Calculated properties

At the GGA-PBE level, ZrVN₂ (space group #123) (uniaxial strain ε = +0.75% along [110]) shows an average DOS within approximately ±0.2 eV of the Fermi level of 0.724 states/eV per atom, an avg. Fermi velocity v_F of 3.946 10⁵ m/s, a DOS spin polarization near E_F of 42.15 % and a largest atomic spin magnetic moment of 1.025 μB.
At the DFT-LDA level, Pd₂Si (palladium silicide) (space group #194) (at the lattice parameters of Ni₂Si) shows an average DOS within approximately ±0.2 eV of the Fermi level of 0.307 states/eV per atom.
At the LAK level, ZrNbSi₂ (space group #47) shows an average DOS within approximately ±0.2 eV of the Fermi level of 0.512 states/eV per atom and an avg. Fermi velocity v_F of 5.670 10⁵ m/s.
At the GGA-PBE level, Hf₂NbVSi₄ (space group #47) shows an average DOS within approximately ±0.2 eV of the Fermi level of 0.587 states/eV per atom.
At the rev-vdW-DF2 level, FeSe (iron selenide) (space group #129) (at the lattice parameters of FeS) shows an average DOS within approximately ±0.2 eV of the Fermi level of 0.802 states/eV per atom and an avg. Fermi velocity v_F of 2.485 10⁵ m/s.
At the DFT-LDA level, L10 NiCu (space group #123) (uniaxial strain ε = -1% along [110]) (remark: doubtful) shows an average DOS within approximately ±0.2 eV of the Fermi level of 1.075 states/eV per atom.
At the r²SCAN level, NiFe (space group #129) (biaxially strained by +2% in the (110) plane, cell otherwise fixed) shows an average DOS within approximately ±0.2 eV of the Fermi level of 0.894 states/eV per atom, an avg. Fermi velocity v_F of 3.293 10⁵ m/s, a DOS spin polarization near E_F of -66.92 % and a largest atomic spin magnetic moment of 2.898 μB. Measurements on unstrained Fe0.5Ni0.5 (alloy, Fm-3m) find an ordered moment of 2.54 μB (single crystal, for Fe, 300 K, disordered, neutron scattering).
At the GGA-PBEsol level, WMoN2 (space group P3m1) (-1.5% biaxial strain in the (10-10) plane, other dimensions held) shows an average DOS within approximately ±0.2 eV of the Fermi level of 0.324 states/eV per atom, an E_strain of 14.27 meV atom⁻¹ and an avg. in-plane stress (+ = tension) of -15.61 GPa.